BiRb₃Br₆ (Pnma, No. 62) by r2SCAN+rVV10 -> V/N 36.9 Å^3/atom
Ti2PdPt (P4/mmm) by r2SCAN -> absorption cross section per unit volume of a small sphere in water from 400 to 700 nm 17 μm²/μm³, absorption cross section per unit volume of a small sphere in water from 700 to 1350 nm 4.7 μm²/μm³
Ni₂ScSb (P6₃/mmc, No. 194) by r2SCAN -> absorption cross section per unit volume of a small sphere in water from 400 to 700 nm 15 μm²/μm³, absorption cross section per unit volume of a small sphere in water from 700 to 1350 nm 6.1 μm²/μm³
YLaLi₂Se₄ (P2/m, No. 10) by r2SCAN -> closest Li–Se contact distance 2.84 Å, closest Y–Se contact distance 2.87 Å, closest La–Se contact distance 2.98 Å
Ce3PuO4Cl4 (P4mm) by r2SCAN+U -> conduction-band effective mass 5.30 m_e
Ba2Pt4Sb3As (P-4m2) by r2SCAN -> density ρ 10.5 g/cm^3
SnPd₂Ba₂ (Immm, No. 71) by r2SCAN -> per-atom electron population of the occupied Ba(5p) states 6.0, Ba 5p-band center vs. EF (occupied states) -13.87 eV, per-atom electron population of the occupied Pd(4d) states 9.5, Pd 4d-band center vs. EF (occupied states) -2.69 eV, per-atom electron population of the occupied Sn(5s) states 1.6, Sn 5s-band center vs. EF (occupied states) -7.16 eV
SnY₅S₄ (I4/m, No. 87) by r2SCAN -> avg. Im ε_inter for λ from 800 to 2500 nm 10
Co₂Hf₂Sc (P4/mbm, No. 127) by r2SCAN -> magnitude of ms(Co) with SOC 1.06 μ_B
Cs2RuCl4F2 (I4/mmm) by r2SCAN+rVV10 -> n-type DOS effective mass 15 m_e, conduction-band effective DOS at room temperature 1.4e+21 cm⁻³, gap to the next-higher conduction band in the same spin channel 0.00 eV, effective hole mass 11 m_e, density of states effective mass of holes 7.9 m_e, effective density of states in the valence band at room temperature 5.6e+20 cm⁻³
Bi₃Ba₄NaO₁₂ (Im3̄m, No. 229) by r2SCAN -> Pugh's ratio B/G 1.66, longitudinal sound velocity 5.02 km s⁻¹, sound velocity vT (shear mode) 2.90 km s⁻¹, average sound velocity 3.22 km s⁻¹, Debye temp. 383 K, amorphous limit of the lattice thermal conductivity 0.96 W/(m·K)
PtSc7Br12 (R-3) by r2SCAN+rVV10 -> V/N 26.6 Å^3/atom
PuCu₃Rb₂F₁₂ (P1̄, No. 2) by r2SCAN+U -> average Bader volume per Rb atom 29.6 Å^3, average Bader volume per Cu atom 9.0 Å^3, average Bader volume per Pu atom 16.6 Å^3, average Bader volume per F atom 15.7 Å^3
β-PtO₂ (Pnnm, No. 58) by r2SCAN shifted to the HSE06 gap -> index of refraction for a-polarized light (589 nm) 4.18, b-axis refractive index at 589 nm 4.45, index of refraction for c-polarized light (589 nm) 4.30
PtSbAs (P2₁/c, No. 14) by r2SCAN -> Im ε_inter at ħω = 0.5 eV 4.9, Im ε_inter at ħω = 0.75 eV 6.7, Im ε_inter at ħω = 1 eV 6.3, Im ε_inter at ħω = 1.25 eV 15, Im ε_inter at ħω = 1.5 eV 21, Im ε_inter at ħω = 2 eV 25
Cu₆TaZr₂ (P6/mmm, No. 191) by r2SCAN -> elastic constant C11 263 GPa, elastic constant C12 117 GPa, elastic constant C13 98.1 GPa, elastic constant C33 227 GPa, elastic constant C44 54.5 GPa